DFT results

| Formula | Space group | System | Functional | Calculated band gap [eV] | measured |
|---|---|---|---|---|---|
| Hf5Mn4Cu | P4/mmm | -2.4% uniaxial strain along [110] | PBEsol+DMFT | 0.00 | - |
| trigonal InScSe2O8 | #164 | - | hybrid DFT (HSE06) | 3.99 | - |
| orthorhombic LaGaSbBi | #20 | - | hybrid DFT (HSE06) | 0.00 | - |
| trigonal Zn3Mg3S2Se4 | #156 | - | DFT-PBEsol | 1.71 | - |
| tetragonal CdCuAgSiTe4 | #82 | - | mTASK | 1.24 | - |
| monoclinic titanium platinum silicide Ti3PtSi4 | #6 | +0.75% [001] uniaxial strain | DFT-PBEsol | 0.00 | - |
| Ga6NP4As | P3m1 | at 10 GPa | sX-LDA | 0.00 | - |
| Y6WO12 | R-3 | at 4 GPa | DD-RSH-CAM | 5.46 | - |
| triclinic C20H16Br2 | #2 | at 3 GPa | DD-r2SCANH | 4.97 | - |
| orthorhombic AlZn2NSe2 | #36 | - | RS-DDH | 2.86 | - |
| trigonal Ru-Cu-Al compound RuCu2Al3 | #164 | - | DFT (r2SCAN) | 0.00 | - |
| orthorhombic WB | - | (001)-plane biaxial strain: +1.2% | HSE03 | 0.00 | unstrained WB (β, orthorhombic Bf CrB-type, Cmcm): band gap 0 eV (metallic, no gap) |